- LiGaS2 [Pna21]: r2SCAN density 2.91 g cm⁻³, formation energy ΔEcp relative to the most competing phases -103 meV/atom, cohesive energy per atom 3.77 eV per atom; vs observed: density 2.94 g/cm³ (calculated X-ray density)
- TiIn₂HgS₆ [No. 141]: r²SCAN+rVV10 density 4.88 g cm⁻³, formation energy ΔEcp relative to the most competing phases 82 meV/atom, cohesive energy per atom 3.77 eV per atom
- Hf₂₀BaSe₁₂ [No. 10]: r2SCAN density 10.53 g cm⁻³, formation energy ΔEcp relative to the most competing phases 48 meV/atom, cohesive energy per atom 5.86 eV per atom, electronic DOS g(EF) 0.23 per eV per atom
- InPd₂Zr₃N [No. 227]: PBEsol density 8.82 g cm⁻³, formation energy ΔEcp relative to the most competing phases -1 meV/atom, electronic DOS g(EF) 0.56 per eV per atom
- In₁₅Ba₂₄AsP₃₂ [No. 1]: HSEsol density 4.80 g cm⁻³
- alpha-Bi₄Rh: r²SCAN+rVV10 density 11.06 g cm⁻³, formation energy ΔEcp relative to the most competing phases 5 meV/atom, cohesive energy per atom 3.34 eV per atom, electronic DOS g(EF) 0.27 per eV per atom; vs observed: density 11.24 g/cm³ (α, pycnometric)
- Y4MgGaSi2 [I4/mcm]: r2SCAN density 4.42 g cm⁻³, formation energy ΔEcp relative to the most competing phases 27 meV/atom, cohesive energy per atom 4.50 eV per atom, electronic DOS g(EF) 0.77 per eV per atom
- Mn6Fe16Ge7 [Fm-3m]: r2SCAN density 7.30 g cm⁻³, formation energy ΔEcp relative to the most competing phases 144 meV/atom, cohesive energy per atom 4.15 eV per atom, electronic DOS g(EF) 0.48 per eV per atom
- Sn₂Ta₇NaC₆ [No. 164]: r2SCAN density 12.03 g cm⁻³, formation energy ΔEcp relative to the most competing phases 56 meV/atom, cohesive energy per atom 7.37 eV per atom, electronic DOS g(EF) 0.36 per eV per atom
- Mg2Hf3 [P-3m1]: PBEsol density 8.86 g cm⁻³, electronic DOS g(EF) 0.97 per eV per atom
- Hg₂MgTe₃ [No. 156]: r²SCAN+rVV10 density 6.53 g cm⁻³, formation energy ΔEcp relative to the most competing phases 8 meV/atom, cohesive energy per atom 2.24 eV per atom
- Ga₃InGe₂S₂ [No. 5]: r2SCAN density 4.73 g cm⁻³, formation energy ΔEcp relative to the most competing phases 27 meV/atom, cohesive energy per atom 3.42 eV per atom